intermetallic Mg3PdCu (Cmcm) by r2SCAN => resistivity × MFP, worst axis 11.8 ×10⁻¹⁶ Ω m²
CuAu2Zn6 (C2/m) by r2SCAN => resistivity × MFP, worst axis 11.9 ×10⁻¹⁶ Ω m²
intermetallic Ag12Au3In (P4/mmm) by r2SCAN => resistivity × MFP, worst axis 12.0 ×10⁻¹⁶ Ω m²
magnesium chromium titanium nitride Mg2CrTiN4 (P2/m) by r2SCAN => resistivity × MFP, worst axis 229 ×10⁻¹⁶ Ω m², spin polarisation of the current 100 %
intermetallic TiPdPt4 (Cmmm) by r2SCAN => resistivity × MFP, worst axis 15.6 ×10⁻¹⁶ Ω m²
intermetallic La2Zn3Ga5 (P-4m2) by r2SCAN => resistivity × MFP, worst axis 33.5 ×10⁻¹⁶ Ω m²
intermetallic CoNiPd2 (P4/mmm) by r2SCAN => resistivity × MFP, worst axis 7.94 ×10⁻¹⁶ Ω m², spin polarisation of the current 28 %
intermetallic Nb6FeCu (I4/mmm) by r2SCAN => resistivity × MFP, worst axis 15.4 ×10⁻¹⁶ Ω m²
Pd9AuTe2 (P4/mmm) by r2SCAN => resistivity × MFP, worst axis 35.7 ×10⁻¹⁶ Ω m²
tantalum selenide Ta2Se (C2/m) by r2SCAN => resistivity × MFP, worst axis 28.8 ×10⁻¹⁶ Ω m²
Nb (P6_3/mmc) by r2SCAN => resistivity × MFP, worst axis 21.6 ×10⁻¹⁶ Ω m²
Mo6Fe3RhN2 (P21) by r2SCAN => resistivity × MFP, worst axis 30.5 ×10⁻¹⁶ Ω m², spin polarisation of the current 14 %
intermetallic Y2ZrIr2 (Immm) by r2SCAN => resistivity × MFP, worst axis 26.9 ×10⁻¹⁶ Ω m²
Ti2Ta4Si3C3 (C2/c) by r2SCAN => resistivity × MFP, worst axis 17.1 ×10⁻¹⁶ Ω m²
intermetallic NiPt2 (C2/m) by r2SCAN => resistivity × MFP, worst axis 22.6 ×10⁻¹⁶ Ω m²
intermetallic Y3Mg2Au3Cd (Amm2) by r2SCAN => resistivity × MFP, worst axis 26.6 ×10⁻¹⁶ Ω m²
SrAu2Ga5 (Immm) by r2SCAN => resistivity × MFP, worst axis 19.9 ×10⁻¹⁶ Ω m²
intermetallic Ca2FePt2 (Immm) by r2SCAN => resistivity × MFP, worst axis 36.9 ×10⁻¹⁶ Ω m²
Ca6GaAl (I4/mmm) by r2SCAN => resistivity × MFP, worst axis 19.9 ×10⁻¹⁶ Ω m²
Zr5Ni (P4/mmm) by r2SCAN => resistivity × MFP, worst axis 26.0 ×10⁻¹⁶ Ω m²
zirconium nickel germanide ZrNiGe2 (P4/nmm) by r2SCAN => resistivity × MFP, worst axis 18.9 ×10⁻¹⁶ Ω m², spin polarisation of the current 17 %
intermetallic Mg2Ga2Al3 (Cmmm) by r2SCAN => resistivity × MFP, worst axis 9.33 ×10⁻¹⁶ Ω m²
Ca2MnPd4Ge3 (P-4m2) by r2SCAN => resistivity × MFP, worst axis 30.3 ×10⁻¹⁶ Ω m²
intermetallic Mg3IrPt2 (Cmmm) by r2SCAN => resistivity × MFP, worst axis 16.3 ×10⁻¹⁶ Ω m²
intermetallic CrFeNi2 (P4/mmm) by r2SCAN => resistivity × MFP, worst axis 19.4 ×10⁻¹⁶ Ω m², spin polarisation of the current 23 %
rhodium zinc boride Rh5ZnB2 (Immm) by r2SCAN => resistivity × MFP, worst axis 13.6 ×10⁻¹⁶ Ω m²
Ba3NiRuIrO9 (P-3m1) by r2SCAN+U => resistivity × MFP, worst axis 751 ×10⁻¹⁶ Ω m², spin polarisation of the current 100 %
intermetallic Ag9Al2Sn (P4/mmm) by r2SCAN => resistivity × MFP, worst axis 12.3 ×10⁻¹⁶ Ω m²
Y3Ni2Sn2 (Immm) by r2SCAN => resistivity × MFP, worst axis 67.0 ×10⁻¹⁶ Ω m²
intermetallic Sr3Ni (Pnma) by r2SCAN => resistivity × MFP, worst axis 69.6 ×10⁻¹⁶ Ω m²
intermetallic BaAg2Au9 (R-3m) by r2SCAN => resistivity × MFP, worst axis 20.4 ×10⁻¹⁶ Ω m²
intermetallic Fe2Ni7 (P-31m) by r2SCAN => resistivity × MFP, worst axis 10.3 ×10⁻¹⁶ Ω m², spin polarisation of the current 76 %